## La₅Cu₄Zn (space group P4/mmm, #123)
DFT-r2SCAN results
hyperbolic window width: 0.00 eV
mean imaginary part of the interband dielectric function from 800 to 2500 nm: 24

## Zr₃Co (space group Cmcm, #63)
DFT-r2SCAN results
hyperbolic window width: 0.00 eV
mean imaginary part of the interband dielectric function from 800 to 2500 nm: 52

## Sc₂Zn₂Al (space group P4/mbm, #127)
DFT-r2SCAN results
hyperbolic window width: 0.00 eV
mean imaginary part of the interband dielectric function from 800 to 2500 nm: 29

## La₃Pd₇Ag₂ (space group R3̄m, #166)
DFT-r2SCAN results
hyperbolic window width: 0.00 eV
mean imaginary part of the interband dielectric function from 800 to 2500 nm: 39

## PdRh₂Se₄ (space group C2/m, #12)
DFT-r2SCAN results
hyperbolic window width: 0.00 eV
mean imaginary part of the interband dielectric function from 800 to 2500 nm: 28

## La4AsTe2Se (space group P2/m)
r2SCAN+rVV10 results
hyperbolic window width: 0.00 eV
mean imaginary part of the interband dielectric function from 800 to 2500 nm: 14

## Ca₄PdAg₃ (space group P4/mmm, #123)
DFT-r2SCAN results
hyperbolic window width: 0.00 eV
mean imaginary part of the interband dielectric function from 800 to 2500 nm: 16

## SrZn2Ga5 (space group Immm)
DFT-r2SCAN results
hyperbolic window width: 0.08 eV
mean imaginary part of the interband dielectric function from 800 to 2500 nm: 60

## Sr₂MgAu₃Al₄ (space group P4̄m2, #115)
DFT-r2SCAN results
hyperbolic window width: 0.00 eV
mean imaginary part of the interband dielectric function from 800 to 2500 nm: 29

## ScZr₅ (space group P6̄2m, #189)
DFT-r2SCAN results
hyperbolic window width: 0.00 eV
mean imaginary part of the interband dielectric function from 800 to 2500 nm: 47

## Ca₃AgAl₃ (space group C2/m, #12)
DFT-r2SCAN results
hyperbolic window width: 0.00 eV
mean imaginary part of the interband dielectric function from 800 to 2500 nm: 33

## Mg₃Al₄Ge₂ (space group P6̄2m, #189)
DFT-r2SCAN results
hyperbolic window width: 0.00 eV
mean imaginary part of the interband dielectric function from 800 to 2500 nm: 28

## Mg₃Rh₂ (space group I4/mmm, #139)
DFT-r2SCAN results
hyperbolic window width: 0.00 eV
mean imaginary part of the interband dielectric function from 800 to 2500 nm: 24

## Y₅NiS₄ (space group C2/m, #12)
DFT-r2SCAN results
hyperbolic window width: 0.00 eV
mean imaginary part of the interband dielectric function from 800 to 2500 nm: 28

## Sc3Hg4Cd (space group R-3m)
DFT-r2SCAN results
hyperbolic window width: 0.00 eV
mean imaginary part of the interband dielectric function from 800 to 2500 nm: 40

## TiNbS₄ (space group C2/m, #12)
r2SCAN+rVV10 results
hyperbolic window width: 0.26 eV
mean imaginary part of the interband dielectric function from 800 to 2500 nm: 8.0

## Zn₇In₆ (space group R3̄m, #166)
DFT-r2SCAN results
hyperbolic window width: 0.00 eV
mean imaginary part of the interband dielectric function from 800 to 2500 nm: 86

## LaAl (space group Cmcm, #63)
DFT-r2SCAN results
hyperbolic window width: 0.00 eV
mean imaginary part of the interband dielectric function from 800 to 2500 nm: 46

## Ag4Ga5Al (space group P2/m)
DFT-r2SCAN results
hyperbolic window width: 0.00 eV
mean imaginary part of the interband dielectric function from 800 to 2500 nm: 55

## Y2Zn3Ga2 (space group C2/m)
DFT-r2SCAN results
hyperbolic window width: 0.00 eV
mean imaginary part of the interband dielectric function from 800 to 2500 nm: 29

## CaMgPtSn (space group Amm2)
DFT-r2SCAN results
hyperbolic window width: 0.00 eV
mean imaginary part of the interband dielectric function from 800 to 2500 nm: 31

## Sc2ZrPdCu2Al3 (space group Amm2)
DFT-r2SCAN results
hyperbolic window width: 0.00 eV
mean imaginary part of the interband dielectric function from 800 to 2500 nm: 34

## ZrSnS2 (space group R-3m)
DFT-r2SCAN results
hyperbolic window width: 0.18 eV
mean imaginary part of the interband dielectric function from 800 to 2500 nm: 14

## LaIrPdGe₂ (space group P4/nmm, #129)
DFT-r2SCAN results
hyperbolic window width: 0.00 eV
mean imaginary part of the interband dielectric function from 800 to 2500 nm: 28

## CaAuIn₂ (space group Cmcm, #63)
DFT-r2SCAN results
hyperbolic window width: 0.00 eV
mean imaginary part of the interband dielectric function from 800 to 2500 nm: 31

## CaMgPt₂Si₂ (space group P3̄m1, #164)
DFT-r2SCAN results
hyperbolic window width: 0.73 eV
mean imaginary part of the interband dielectric function from 800 to 2500 nm: 18

## Sr₂MgPt₄In₃ (space group P4̄m2, #115)
DFT-r2SCAN results
hyperbolic window width: 0.00 eV
mean imaginary part of the interband dielectric function from 800 to 2500 nm: 39

## Sc₂MgZr₄ (space group Cmmm, #65)
DFT-r2SCAN results
hyperbolic window width: 0.00 eV
mean imaginary part of the interband dielectric function from 800 to 2500 nm: 44

## TiNbMn (space group Imma, #74)
DFT-r2SCAN results
hyperbolic window width: 0.00 eV
mean imaginary part of the interband dielectric function from 800 to 2500 nm: 45

## AgZn₁₅ (space group P6̄m2, #187)
DFT-r2SCAN results
hyperbolic window width: 0.00 eV
mean imaginary part of the interband dielectric function from 800 to 2500 nm: 37

## Sc₄AgAu₃ (space group R3̄m, #166)
DFT-r2SCAN results
hyperbolic window width: 0.00 eV
mean imaginary part of the interband dielectric function from 800 to 2500 nm: 23

## Y₂CuIn₈ (space group P4/mmm, #123)
DFT-r2SCAN results
hyperbolic window width: 0.00 eV
mean imaginary part of the interband dielectric function from 800 to 2500 nm: 53